Computed values

- monoclinic SnSiGe4C2 (Pm): HSE06 (remark: doubtful: it includes the strain energy of another functional's geometry) energy of mixing ΔE_mix (reference states: SnSi5C2 and SnGe5C2, both in space group Pmm2) -5.034 meV/atom